We ran RPBE on interstitial B hopping along the Σ5 (210)[001] symmetric tilt grain boundary in RuAl with the CsCl structure (remark: not checked against measurements) and found that its defect formation energy at the boundary minus that of the same defect in bulk RuAl is -1.14 eV.
We ran GGA-PBEsol on diffusion of the interstitial C along the coincidence interface of RuAl(110) with O-terminated α-quartz SiO2(0001) (matched at 10:6 surface cells, rotated by 0°, SiO2 strained by 1.1% and -1%) (remark: the same calculation in r2SCAN missed its lab check; an idealized interface; some host atoms leave their sites in the lowest form; not relaxed in its magnetic state; the interface was relaxed in a higher electronic state) and found that its defect formation energy at the boundary minus that of the same defect in bulk RuAl is -0.56 eV.